## germanium, substitutional sulfur
r²SCAN with HSE06 band edges results
remark: a charge may not be stable; this method missed its lab check
highest stable charge: 2 e

## amorphous HfO2 surface with an OH density of 6.7 nm⁻², reaction butanal → butanal* (bound by its C and its O), surface cell area 1.19 nm², p = 10 Pa
transition-state theory on HSE06-D3(BJ)//r²SCAN+rVV10 results
remark: r2SCAN+rVV10 missed its lab check on sticking probabilities; one patch of a glass that a learned potential made; with estimated vibrations
log10 of the rate constant of the reaction from the adsorbed state in s⁻¹ (250 °C): 8.0